Task: estimate the r²SCAN result for the recoil ejection of F from the surface of HF/Ge(100) at a coverage of 4.7 HF per nm² (starting from the clean p(2×2) buckled-dimer surface) (PKA: outermost F with 1 F–Ge bond to the surface, direction: outward normal, cell: 1.28 nm², temperature: 0 K).
Answer: F–Ge bond length to the surface before the recoil 1.76 Å and Bader charge on the kicked F atom before the kick -0.67 e